Computed values

formula	symmetry	case	method	E_strain [meV atom⁻¹]	uniaxial stress σ (positive in tension) [GPa]
BaLa2SnO6	R3	-1.5% uniaxial strain along [0001]	r2SCAN+SOC	0.810	-1.015
Rb2Zn2OSe2	C2/m	+2% uniaxial strain along [100]	PBEsol	2.359	1.601